First-principles data

ωB97M-V//ωB97X-D3(BJ) run on gaseous IrOI, name: iodooxoiridium (remark: a ground state's spin is unsure; spin-contaminated) finished: singlet–triplet electronic energy gap (ET − ES) = 0.02 eV